Calculated properties

Within PET-OMAD-S (machine-learned potential), Sn2Cd2SeTe3 [R-3m] is found to have a Voigt–Reuss–Hill shear modulus of 18.98 GPa, an E_VRH of 50.61 GPa, an elastic stiffness constant C11 of 73.71 GPa, an elastic stiffness constant C12 of 33.94 GPa, an elastic stiffness constant C13 of 42.64 GPa and an elastic stiffness constant C33 of 68.52 GPa.
Within EAM (force field), CoMo2 [I4/mcm] is found to have a Voigt–Reuss–Hill shear modulus of 126.9 GPa, an E_VRH of 326.1 GPa, an elastic stiffness constant C11 of 415.5 GPa, an elastic stiffness constant C12 of 192.5 GPa, an elastic stiffness constant C13 of 169.6 GPa and an elastic stiffness constant C33 of 380.1 GPa.
CsSrBi [P4/nmm] was studied in PET-OMat-S (machine-learned potential), where its Voigt–Reuss–Hill shear modulus equals 6.38 GPa, its E_VRH equals 16.41 GPa, its elastic stiffness constant C11 equals 24.82 GPa, its elastic stiffness constant C12 equals 4.36 GPa, its elastic stiffness constant C13 equals 8.78 GPa and its elastic stiffness constant C33 equals 21.26 GPa.
Within SevenNet-0 (machine-learned potential), CdMg7S5Se3 [P3m1] is found to have a Voigt–Reuss–Hill shear modulus of 18.00 GPa, an E_VRH of 48.19 GPa, an elastic stiffness constant C11 of 75.26 GPa, an elastic stiffness constant C12 of 40.33 GPa, an elastic stiffness constant C13 of 32.52 GPa and an elastic stiffness constant C33 of 87.37 GPa.